## FeRhPd2 (P4/mmm), two-up, one-down spin sequence
SCAN+rVV10 results
density of states within about 0.4 eV of the Fermi level: 0.924 states/eV per atom
spin polarisation near the Fermi level: 0.19 %
largest spin moment on one atom: 3.484 μB

## FrKCuAuTe2 (P3m1)
PET-MAD-S 1.6 (machine-learned potential) results
lowest optical phonon at the zone centre (negative if imaginary): 32.15 cm⁻¹

## TiTa2SnS8 (P2/m)
r2SCAN+D3(BJ) results
density: 5.267 g/cm³
mean distance to the nearest neighbour: 2.464 Å
lattice constant a: 6.162 Å
lattice constant b: 3.449 Å
lattice constant c: 11.64 Å
β of the conventional cell: 90.58 °

## MgMnCuPt (F-43m)
GGA-PBEsol results
remark: not the ground state
formation energy: -0.23 eV per atom

## Ag2Ir5 (I4/mmm)
HSE06 hybrid DFT results
density of states within about 0.2 eV of the Fermi level: 0.518 states/eV per atom

## In3GaAl2Sb6 (Pm)
r2SCAN meta-GGA results
volume: 32.1 Å³ per atom

## TlNiAlF6 (P312)
WC results
largest spin moment on one atom: 1.696 μB

## delafossite PdCoO2 (R-3m)
rev-vdW-DF2 results
volume: 10.4 Å³ per atom

## C22H24S2 (P-1)
HSE06+D3 results
lattice constant a: 4.530 Å
lattice constant b: 7.632 Å
lattice constant c: 13.24 Å
density: 1.302 g/cm³
mean distance to the nearest neighbour: 1.166 Å
shortest distance from H to its first shell of neighbours: 1.083 Å

## As2S2Se (R3m)
GW (G0W0 from r2SCAN) results
calculated band gap: 0.93 eV
measured: As2S2Se (amorphous): optical gap = 1.79 eV (298 K, photon energy where absorption coefficient is about 8 cm-1, optical transmission)

## magnesium aluminum oxide spinel, under biaxial strain of -1% in the (110) plane
TASK results
calculated smallest direct gap: 7.993 eV

## Hf2ZrSe6 (R-3)
rev-vdW-DF2 results
formation energy: -1.35 eV per atom

## C6H4BrNO (P21), under an applied pressure of 2 GPa
rVV10 results
lowest optical phonon at the zone centre (negative if imaginary): 55.36 cm⁻¹

## IrPt5 (C2/m), at 4 GPa
OFR2 results
density of states within about 0.2 eV of the Fermi level: 1.554 states/eV per atom

## BaSrYFeO6 (F-43m)
HSE06 hybrid DFT results
net magnetic moment: 0.30 μB per atom

## Y2NiGa (P4/mmm)
MACE-MPA-0 (machine-learned potential) results
volume: 21.4 Å³ per atom

## VCo5Ga6 (Immm), +3% biaxial strain in the (010) plane
GGA-PBEsol results
density of states within about 0.4 eV of the Fermi level: 0.687 states/eV per atom
spin polarisation near the Fermi level: 6.88 %
largest spin moment on one atom: 1.550 μB
mean in-plane stress, positive in tension: 5.288 GPa

## MnPt7 (I4/mmm), +1% [110] uniaxial strain
PBEsol+DMFT results
largest lasting moment of a d shell in the paramagnet: 3.934 μB
largest instantaneous moment of a d shell: 4.042 μB

## Cr3Rh13 (Amm2)
BLYP results
density of states within about 0.4 eV of the Fermi level: 1.186 states/eV per atom
spin polarisation near the Fermi level: 10.62 %
largest spin moment on one atom: 1.450 μB

## CrMoB4 (P6/mmm)
GGA-PBEsol results
net magnetic moment: 0.20 μB per atom

## Bi3Se4 (R-3m)
r2SCAN+D3(BJ) results
density of states within about 0.2 eV of the Fermi level: 0.383 states/eV per atom

## Ca3Sc2ZrO9 (P-3m1)
GGA-PBEsol results
volume: 13.6 Å³ per atom

## Cd3Zn3Se5Te (P3m1), under biaxial strain of +1.6% in the (0001) plane
Stillinger-Weber (force field) results
volume: 26.5 Å³ per atom

## Na2Nb2Se3S (P3m1)
GGA-PBEsol results
hole mass (harmonic mean over directions): 0.706 m_e
shear modulus (Hill average): 44.99 GPa
Young's modulus (Hill average): 111.5 GPa
elastic constant C11: 146.6 GPa
elastic constant C12: 42.51 GPa